Computed values

Within r²SCAN, F on O's site in amorphous Ga-Zn oxide (Ga:Zn = 5:1) (charge +1, as a fluoride ion, with F bonded to Ga at 1.95 Å, Ga at 2.00 Å) (remark: a learned potential made the glass) is found to have a highest harmonic wavenumber of the defect with the host atoms frozen of 428 cm^-1 and a Bader partial charge on that fluorine of -0.79 e.